reduced-density amorphous InGaZnO₄ (ρ = 5.24 g cm⁻³), O atom (bonded to 1 In, 1 Ga and 1 Zn; 3.45 Å from the defect) at interstitial H (charge +1; as a hydroxyl; nearest metals In at 2.4 Å, In at 2.6 Å, Ga at 2.9 Å, Ga at 3.0 Å and Zn at 3.2 Å)
functional: DFT-r2SCAN
remark: not checked against measurements; a learned potential made the glass; without the cell's charged background, about 0.2 eV higher per unit of positive charge; with the core hole its sign may differ
initial-state O 1s binding-energy shift (relative to its element's mean in the defect-free film): 0.01 eV
initial-state O 1s binding-energy shift (relative to the same atom without the defect): 0.14 eV